First-principles data

fluorinated m-HfO2(-111), F areal density 18.3 × 10¹⁴ cm⁻², reaction Hf* + F* + Hacnac(g) → Hf(acnac)* + HF(g) (acnac = 4-iminopent-2-en-2-olate) at a top Hf atom (originally bonded to 6 F; already out on the surface, 6.3 Å from its lattice site), rebuilt surface, 1.31 nm² simulation cell by ωB97M-V//r2SCAN+rVV10 (remark: not checked against measurements; the surface has many rebuilt forms, and lower ones may exist; the surface is metastable, as it has a lower form) -> reaction energy of the ligand's uptake -0.95 eV
homogeneous gas reaction in which Pt(CH3)F5 and Al(CH3)3 swap ligands to yield Pt(CH3)2F4 and Al(CH3)2F by ωB97X-D3(BJ) (remark: a species has a lower, rearranged form; a species is a high-lying triplet, not what would really form) -> reaction entropy at 298 K and 1 bar -14.0 J/(mol K), zero-point contribution to the reaction enthalpy 7.9 kJ/mol
[Ru(C2H8N2)2(H2O)2]²⁺ in aqueous solution, octahedral, singlet, ligand bound by 4 amine N; ligand, in any protonation state: ethylenediamine by ωB97M-V/SMD//B3LYP-D4 with no outer waters -> lowest Wiberg bond order from Ru to the ligand's amine N 0.36, highest Wiberg bond order from Ru to the ligand's amine N 0.43, Wiberg bond order from Ru to water 0.23
TaN (space group P-62m), interstitial Mo diffusion by PBEsol on r2SCAN geometries (remark: not checked against measurements; may not be converged with the cell's size; a lower path may be missing) -> solution energy at the highest saddle (against bulk Mo) 11.35 eV
bare β-Si3N4(0001), O atom (in CHO; bonded to C, and to Si of the surface) of reacted HCOOH (split into OH (on Si) and CHO (on N and Si)), coverage 0.67 per nm² by PBEsol ΔSCF on r2SCAN+rVV10 geometries (remark: its lab check passed, but had no case like this; the surface is metastable, as it has a lower form; other products may be lower; less sure, as electrons probably drifted into a level that the hole pulls down) -> core-level O 1s binding energy (from the vacuum level of the adsorbate-free surface, calibrated to one measured line) 539.07 eV
Ca/1H-WSe2 free-standing monolayer with two adjacent top-face Se monovacancies (one Ca atom) by r2SCAN+rVV10 (remark: not checked against measurements; assumes that the spin changes freely) -> barrier to pass through the sheet from where it lands (from above) 5.10 eV, barrier to pass through the sheet from where it lands (from below) 3.82 eV
YAl3N4 (space group Cm), Li on Y's site, an ordered alloy by r2SCAN with HSE06 band edges (remark: the host's gap may be too narrow; not converged with the cell's size) -> transition level above valence band (+2/+1) 0.46 eV, transition level below conduction band (+2/+1) 3.25 eV, transition level above valence band (+1/0) 1.18 eV, transition level below conduction band (+1/0) 2.53 eV, transition level above valence band (0/-1) 1.86 eV, transition level below conduction band (0/-1) 1.85 eV
gas-phase dissociation MnCp(C2H4)(CO)2 → MnCp(C2H4)(CO) + CO by PBE0-D3(BJ)//ωB97X-D3(BJ) (remark: not checked against measurements; the double hybrid and the other functionals disagree; a ground state's spin is unsure) -> bond dissociation energy at 0 K 1.44 eV
bare Ru(0001), band of the W-Cl stretch of Cl bonded to Ru and W (mixed with the Ru-Cl stretch of Cl bonded to Ru and W; one mode per cell) at the reacting site after the step WCl5 → WCl4* + Cl*, 1.0 nm² cell by r2SCAN+rVV10 (remark: other bonds also changed, which the equation doesn't show; the product may have lower forms) -> mean length of the stretching bonds 2.371 Å, Cartesian force constant between the bond's two atoms (along the bond) 8.0 eV/Å²
a-GaZnO (Ga:Zn = 2:1), O atom (neighbours Ga at 1.80 Å (which has 4 O), Ga at 1.85 Å (4 O), Zn at 2.00 Å (4 O); 3.36 Å from the defect) at an O vacancy (charge +2; the missing O was bonded to 2 Ga and 1 Zn; nearest metals Zn at 2.6 Å, Ga at 2.9 Å, Ga at 3.0 Å, Ga at 3.1 Å and Ga at 3.2 Å), broadening = 1 eV, energy calibrated to expt. ZnO peak by r2SCAN with half a core hole (remark: such values missed their lab check; a learned potential made the glass) -> onset of the O K-edge absorption (where the cross-section reaches 0.25 Mb) 532.71 eV, centroid of the O K-edge absorption (over 528 to 548 eV) 539.34 eV, peak energy of the O K-edge absorption (1st of 2 peaks) 536.3 eV, peak energy of the O K-edge absorption (2nd of 2 peaks) 539.0 eV
TiSi (space group Pnma), Bi impurity, Δμ_i ≤ 0 and vacancy E_f ≥ 0 as the only bounds on the rich limits, no limits from other compounds by PBEsol on r2SCAN geometries (remark: the same calculation in r2SCAN missed its lab check; this route is in doubt) -> equilibrium activation energy of diffusion by Si vacancies, from its most stable site (Ti-rich) 3.83 eV, equilibrium activation energy of diffusion by Si vacancies, from its most stable site (Si-rich) 5.54 eV
gaseous Ru(OMe)2, name: dimethoxoruthenium by G0W0@ωB97X-D3(BJ)//ωB97X-D3(BJ) (remark: not checked against measurements) -> binding energy of occupied level 1 (counted from the highest, with levels of like energy grouped) 8.4 eV, binding energy of occupied level 2 (counted from the highest, with levels of like energy grouped) 8.7 eV, binding energy of occupied level 3 (counted from the highest, with levels of like energy grouped) 8.8 eV, binding energy of occupied level 4 (counted from the highest, with levels of like energy grouped) 8.9 eV, binding energy of occupied level 5 (counted from the highest, with levels of like energy grouped) 9.6 eV, binding energy of occupied level 6 (counted from the highest, with levels of like energy grouped) 10.2 eV